Simulation summary

At the r²SCAN+rVV10 level, polar o-ZrO$_2$ with 12.5% of the cations replaced by Ce ((001) epitaxial film, -2% biaxial strain, alloy modeled by one Zr$_{28}$Ce$_4$O$_{64}$ SQS) shows an average anion off-centering along the polar direction, relative to the fluorite sites of 0.274 Å.

According to r²SCAN+rVV10, the polar Pca2₁ phase of ZrO$_2$ with 3.12 cat.% Ca and 6.25 cat.% Nb (no applied stress, one SQS realization with cell contents Zr$_{29}$Nb$_2$CaO$_{64}$) has an average anion off-centering along the polar direction, relative to the fluorite sites of 0.288 Å.